Simulation summary

With one-shot HSE06 on r²SCAN+rVV10 orbitals and geometries, we obtain for a vacuum-separated Hf0.5Zr0.5O2 (110) slab containing 6 cation planes and constructed from the tetragonal structure (space group P42/nmc) (hkl for a 3.6 × 3.6 × 5.2 Å cell, Hf/Zr planes alternating, 2 × (O → NH) per face per 26 Å²) (remark: not checked against measurements; it may have no barrier to the lower form; sensitive to the arrangement of H; only metastable) a shift in bulk-based ionization potential from the bare-slab value (averaged over both surfaces) of -2.09 eV.
Calculations on a vacuum-separated ZrO2 (101) slab containing 8 cation planes and constructed from the non-centrosymmetric orthorhombic structure (space group Pca2_1) (polar axis along c, 3 O per surface replaced by 2 F each, per 37 Å² cell) with one-shot HSE06 on r²SCAN+rVV10 orbitals and geometries (remark: not checked against measurements; it may have no barrier to the lower form; only metastable) yield a shift in bulk-based ionization potential from the bare-slab value (averaged over both surfaces) of 2.59 eV.
With r²SCAN+rVV10, we obtain for a free-standing (110) film of 6 cation layers cut from tetragonal (P42/nmc) HfO2 (indexed on a 3.6 × 3.6 × 5.2 Å cell, with 1 HF taken up on each face per 26 Å² cell) (remark: not checked against measurements; it may have no barrier to the lower form; the bare film was held to its symmetry; sensitive to the arrangement of H; only metastable) a shift in bulk-based ionization potential from the bare-slab value (averaged over both surfaces) of -0.11 eV.